Zr4PSe5 (C2/m), biaxially strained by +2.4% in the (001) plane / BEEF-vdW / density of electronic states g(E) within roughly 0.2 eV on either side of the Fermi level: 0.399 states/eV per atom
Fe-Ni compound Fe2Ni (Immm) / AM05 / density of electronic states g(E) within roughly 0.2 eV on either side of the Fermi level: 0.830 states/eV per atom / Fermi-surface average of vF: 3.082 10⁵ m/s / spin polarization around the Fermi energy: -54.39 % / highest spin magnetic moment among all atomic sites: 2.518 μB
zinc magnesium oxide Zn3MgO (Pm-3m) / HSE06 hybrid DFT / density of electronic states g(E) within roughly 0.2 eV on either side of the Fermi level: 0.278 states/eV per atom / elastic tensor component C11: 63.91 GPa / elastic tensor component C12: 81.63 GPa / elastic tensor component C44: 30.62 GPa
Nb-Mo-Ni compound Nb3Mo3Ni2 (P4mm) / DFT (PBEsol) / density of electronic states g(E) within roughly 0.2 eV on either side of the Fermi level: 0.944 states/eV per atom / G_VRH: 74.86 GPa / Young's modulus (Voigt–Reuss–Hill average): 201.6 GPa / elastic tensor component C11: 331.5 GPa / elastic tensor component C12: 133.9 GPa / elastic tensor component C13: 184.8 GPa
molybdenum niobium carbide MoNbC2 (P-6m2), at 5 gigapascals / HSE06 hybrid DFT / density of electronic states g(E) within roughly 0.2 eV on either side of the Fermi level: 0.308 states/eV per atom / Fermi-surface average of vF: 5.891 10⁵ m/s
lanthanum ruthenium platinum silicide LaRuPtSi2 (P4/nmm) / vdW-DF2 / density of electronic states g(E) within roughly 0.2 eV on either side of the Fermi level: 0.465 states/eV per atom
UPS (P4/nmm) / r2SCAN meta-GGA / density of electronic states g(E) within roughly 0.2 eV on either side of the Fermi level: 0.728 states/eV per atom / spin polarization around the Fermi energy: 77.66 % / G_VRH: 62.29 GPa / Young's modulus (Voigt–Reuss–Hill average): 152.8 GPa / elastic tensor component C11: 179.1 GPa / elastic tensor component C12: 60.32 GPa
Mo-Co-Cu compound MoCo2Cu (I4/mmm) / DFT (PBEsol) / density of electronic states g(E) within roughly 0.2 eV on either side of the Fermi level: 0.630 states/eV per atom / Fermi-surface average of vF: 3.530 10⁵ m/s
europium copper silicide EuCu2Si2 (I4/mmm), at 16 gigapascals / r2SCAN meta-GGA / density of electronic states g(E) within roughly 0.2 eV on either side of the Fermi level: 0.870 states/eV per atom / spin polarization around the Fermi energy: 69.33 % / highest spin magnetic moment among all atomic sites: 6.310 μB
Ag-Cd compound Ag7Cd (Fm-3m), constrained to the Ag7In lattice / WC / density of electronic states g(E) within roughly 0.2 eV on either side of the Fermi level: 0.293 states/eV per atom
delta-HfN / MS2 / density of electronic states g(E) within roughly 0.2 eV on either side of the Fermi level: 0.295 states/eV per atom / Fermi-surface average of vF: 11.15 10⁵ m/s
Zr-Ru-Mn-Al compound ZrRuMnAl (F-43m) / r2SCAN meta-GGA / density of electronic states g(E) within roughly 0.2 eV on either side of the Fermi level: 0.789 states/eV per atom / Fermi-surface average of vF: 2.805 10⁵ m/s / spin polarization around the Fermi energy: -34.99 % / highest spin magnetic moment among all atomic sites: 3.396 μB
zirconium tungsten chromium nitride ZrW3CrN5 (R3m), constrained to the ZrNb3CrN5 lattice / r2SCAN meta-GGA (remark: doubtful) / density of electronic states g(E) within roughly 0.2 eV on either side of the Fermi level: 0.327 states/eV per atom
WCo4Al3 (I4/mmm) / HSE06 hybrid DFT / density of electronic states g(E) within roughly 0.2 eV on either side of the Fermi level: 0.231 states/eV per atom / spin polarization around the Fermi energy: 53.86 % / highest spin magnetic moment among all atomic sites: 1.108 μB
lutetium silver silicide LuAgSi (P-62m) / WC / density of electronic states g(E) within roughly 0.2 eV on either side of the Fermi level: 0.152 states/eV per atom
GaHgSSe (P6_3mc), constrained to the InGaSSe lattice / r2SCAN+D4 / density of electronic states g(E) within roughly 0.2 eV on either side of the Fermi level: 0.594 states/eV per atom